{"formula": "ordered Zr0.5Ti0.5SiO4", "sg": "P321", "case": "P321 ordering, 100% unlike pairs", "xc": "DFT-PBE", "E − E(P3 ordering) [meV/atom]": 0.053}
{"formula": "ordered Ge0.25Si0.75O2", "sg": "P321", "case": "P321 ordering, 12% unlike pairs", "xc": "WC", "remark": "doubtful: it includes the strain energy of another functional's geometry", "E − E(P3 ordering) [meV/atom]": -4.373}